When AgPtRhO4 (Imma) is calculated with DFT-r2SCAN, the ν of the most intense IR absorption is 531 1/cm, the integrated molar absorption coefficient of the strongest IR line is 1252 km/mol per formula unit, the ΣI_IR/V (all modes) is 36.14 km/mol per Å³, the relative contribution of the strongest band to the total infrared intensity is 39 % and the maximum zone-center phonon frequency without the nonanalytic correction is 625 1/cm.
We ran DFT-r2SCAN on AgAlP2Se6 (P-31c, trigonal) and found that its ν of the most intense IR absorption is 231 1/cm, its integrated molar absorption coefficient of the strongest IR line is 1287 km/mol per formula unit, its ΣI_IR/V (all modes) is 9.25 km/mol per Å³, its relative contribution of the strongest band to the total infrared intensity is 56 % and its maximum zone-center phonon frequency without the nonanalytic correction is 482 1/cm.
We ran DFT-r2SCAN on the yttrium beryllium iodide Y6BeI12 (R-3, rhombohedral) and found that its ν of the most intense IR absorption is 451 1/cm, its integrated molar absorption coefficient of the strongest IR line is 3554 km/mol per formula unit, its ΣI_IR/V (all modes) is 9.67 km/mol per Å³, its relative contribution of the strongest band to the total infrared intensity is 49 % and its maximum zone-center phonon frequency without the nonanalytic correction is 467 1/cm.